We ran r2SCAN+U on NiCr3(SO4)6 (space group R3) and found that its stiffness coefficient c11 is 110 GPa, its stiffness coefficient c12 is 21.2 GPa, its stiffness coefficient c13 is 46.1 GPa, its stiffness coefficient c33 is 107 GPa, its stiffness coefficient c44 is 48.5 GPa and its stiffness coefficient c14 is -7.5 GPa.

We ran r2SCAN on Ni2Ir (space group Immm) and found that its B_0 is 251 GPa.

When C12H12F4O8Zn (space group P-1) is calculated with r2SCAN+rVV10, the electron density-of-states effective mass is 4.5 m0, the N_C (300 K) is 2.4e+20 per cm³, the energy separation to the next conduction band is 1.62 eV, the effective hole mass is 32 m0, the valence-band density-of-states effective mass is 15 m0 and the 300 K effective density of valence-band states N_V is 1.4e+21 per cm³.

We ran r2SCAN on Dy₂SiO₄Se (space group Pbcm, orthorhombic) and found that its electron density-of-states effective mass is 3.1 m0, its N_C (300 K) is 1.4e+20 per cm³, its energy separation to the next conduction band is 0.02 eV, its effective hole mass is 0.95 m0, its valence-band density-of-states effective mass is 4.6 m0 and its 300 K effective density of valence-band states N_V is 2.5e+20 per cm³.